DFT results

crystal  system  functional  d(Ge–Ge) at the TS (bond formed) [Å]  transition-state interatomic distance of the Ge–H bond made in the reaction [Å]  R(Ge-H) in the transition-state geometry, bond broken [Å]  lower bound on the imaginary frequency of the transition state [cm-1]
(111) face of germanium capped with hydrogen atoms  reaction GeCl2(g) + H* → GeHCl2* (insertion in a surface bond) at a surface Ge atom, 1.25 nm² cell  r2SCAN+rVV10  2.55  1.71  2.01  258